[DFT (PBEsol)] InNbO4 [Pnc2], neutral Nb interstitial, 24-atom cell (remark: doubtful): total spin moment ms of the cell = 0.433 Bohr magnetons, maximum site-projected spin moment = 0.109 Bohr magnetons
[WC] tetragonal hafnium zirconate [I4_1/amd], neutral Zr monovacancy, 24-site supercell (remark: doubtful: the moment doesn't fit the electron count, so bands are partly filled on this k-mesh): total spin moment ms of the cell = 3.737 Bohr magnetons, maximum site-projected spin moment = 0.410 Bohr magnetons
[r2SCAN+rVV10] monoclinic Li2SnS3 [C2/c], neutral Sn monovacancy (site 2 of 2), 24-site supercell: total spin moment ms of the cell = 4 Bohr magnetons, maximum site-projected spin moment = 0.434 Bohr magnetons
[TASK] chalcopyrite magnesium silicon diphosphide [I-42d], substitutional Re impurity at the Mg site, 25% Re substitution (remark: doubtful): total spin moment ms of the cell = 1 Bohr magnetons, maximum site-projected spin moment = 0.536 Bohr magnetons
[DFT (PBEsol)] Sr3IrO6 [P21/c], neutral O vacancy (site 1 of 3), 40-atom cell (remark: not the ground state): total spin moment ms of the cell = 10 Bohr magnetons, maximum site-projected spin moment = 1.222 Bohr magnetons
[DFT (PBEsol)] KCr3S5 [C2/m], neutral Cr vacancy (site 4 of 4), 36-atom cell (remark: not the ground state): total spin moment ms of the cell = 30 Bohr magnetons, maximum site-projected spin moment = 2.701 Bohr magnetons
[DFT (r2SCAN)] rhombohedral CuRhF6 [R-3], substitutional Al impurity at the Rh site, 1-in-4 replacement: total spin moment ms of the cell = 8 Bohr magnetons, maximum site-projected spin moment = 1.000 Bohr magnetons
[DFT (LDA)] rhombohedral Cu3NbS3Se [R3m], neutral Nb monovacancy, 32-site supercell: total spin moment ms of the cell = 0.984 Bohr magnetons, maximum site-projected spin moment = 0.157 Bohr magnetons